{"formula": "PbCuSbTe3", "sg": "P21/m", "xc": "MACE-MPA-0 (machine-learned potential)", "lowest Γ-point phonon frequency excluding acoustic modes (imaginary reported as negative) [1/cm]": 20.73}
{"formula": "Mg2Y3Al", "sg": "P-3m1", "xc": "PET-OMat-S (machine-learned potential)", "lowest Γ-point phonon frequency excluding acoustic modes (imaginary reported as negative) [1/cm]": 92.25}
{"formula": "Au2Mo", "sg": "Cmcm", "xc": "EAM (force field)", "lowest Γ-point phonon frequency excluding acoustic modes (imaginary reported as negative) [1/cm]": 48.74}
{"formula": "CuNi2Al4Co", "sg": "P4mm", "xc": "DFT-PBEsol", "lowest Γ-point phonon frequency excluding acoustic modes (imaginary reported as negative) [1/cm]": 115.2}
{"formula": "Fe4CrV5", "sg": "P4/mmm", "xc": "DFT-r2SCAN", "remark": "doubtful", "lowest Γ-point phonon frequency excluding acoustic modes (imaginary reported as negative) [1/cm]": 83.42}
{"formula": "Nb3Co2PtSi3", "sg": "P3m1", "xc": "SevenNet-l3i5 (machine-learned potential)", "lowest Γ-point phonon frequency excluding acoustic modes (imaginary reported as negative) [1/cm]": 67.83}
{"formula": "RuMnSi2", "sg": "P21", "xc": "PET-OMat-S (machine-learned potential)", "lowest Γ-point phonon frequency excluding acoustic modes (imaginary reported as negative) [1/cm]": 155.5}
{"formula": "Y2S2Se", "sg": "R-3m", "xc": "rev-vdW-DF2", "lowest Γ-point phonon frequency excluding acoustic modes (imaginary reported as negative) [1/cm]": 65.40}
{"formula": "CSe2", "sg": "P42/mnm", "case": "under an applied pressure of 4 GPa", "xc": "HSE06+D3", "lowest Γ-point phonon frequency excluding acoustic modes (imaginary reported as negative) [1/cm]": 52.08}
{"formula": "IrSc2", "sg": "I4/mcm", "xc": "PET-OMAD-S (machine-learned potential)", "lowest Γ-point phonon frequency excluding acoustic modes (imaginary reported as negative) [1/cm]": 101.4}
{"formula": "BiNa2Rb", "sg": "Pmmn", "xc": "MACE-MPA-0 (machine-learned potential)", "lowest Γ-point phonon frequency excluding acoustic modes (imaginary reported as negative) [1/cm]": 45.06}
{"formula": "B2 WMo", "sg": "Pm-3m", "case": "-1% biaxial strain in the (001) plane", "xc": "DFT-r2SCAN", "lowest Γ-point phonon frequency excluding acoustic modes (imaginary reported as negative) [1/cm]": 191.9}
{"formula": "InCuAu2", "sg": "P4/mmm", "xc": "MACE-MPA-0 (machine-learned potential)", "lowest Γ-point phonon frequency excluding acoustic modes (imaginary reported as negative) [1/cm]": 40.78}
{"formula": "GaYCl6", "sg": "Fm-3m", "xc": "DFT-PBEsol", "lowest Γ-point phonon frequency excluding acoustic modes (imaginary reported as negative) [1/cm]": -57.23}
{"formula": "RhNiV2", "sg": "Cmcm", "xc": "MACE-MPA-0 (machine-learned potential)", "lowest Γ-point phonon frequency excluding acoustic modes (imaginary reported as negative) [1/cm]": -64.12}
{"formula": "C10H16N4O4", "sg": "P21/c", "case": "under an applied pressure of 1 GPa", "xc": "HSE06+D3(BJ)", "lowest Γ-point phonon frequency excluding acoustic modes (imaginary reported as negative) [1/cm]": 24.49}
{"formula": "NiCo6Ti5", "sg": "Immm", "xc": "EAM (force field)", "remark": "doubtful: it relaxed to a cell whose proportions differ from the given one's by over 8%", "lowest Γ-point phonon frequency excluding acoustic modes (imaginary reported as negative) [1/cm]": 94.46}
{"formula": "Zr6NO", "sg": "R-3", "xc": "DFT-PBEsol", "lowest Γ-point phonon frequency excluding acoustic modes (imaginary reported as negative) [1/cm]": 107.9}
{"formula": "ZnBa2O2Cl2", "sg": "C2/m", "xc": "SevenNet-l3i5 (machine-learned potential)", "lowest Γ-point phonon frequency excluding acoustic modes (imaginary reported as negative) [1/cm]": 58.73}
{"formula": "SrNbB4", "sg": "P6/mmm", "xc": "DFT-r2SCAN", "lowest Γ-point phonon frequency excluding acoustic modes (imaginary reported as negative) [1/cm]": 148.5}
{"formula": "InAlPSb", "sg": "P-4m2", "xc": "PET-OMAD-S (machine-learned potential)", "lowest Γ-point phonon frequency excluding acoustic modes (imaginary reported as negative) [1/cm]": 48.85}
{"formula": "SnZnAg2Ba", "sg": "Imm2", "xc": "PET-MAD-S 1.6 (machine-learned potential)", "lowest Γ-point phonon frequency excluding acoustic modes (imaginary reported as negative) [1/cm]": 51.70}
{"formula": "Ir4YMg", "sg": "F-43m", "xc": "DFT (LDA)", "lowest Γ-point phonon frequency excluding acoustic modes (imaginary reported as negative) [1/cm]": 41.54}
{"formula": "CuLuO2", "sg": "R-3m", "xc": "MACE-MPA-0 (machine-learned potential)", "lowest Γ-point phonon frequency excluding acoustic modes (imaginary reported as negative) [1/cm]": 105.2}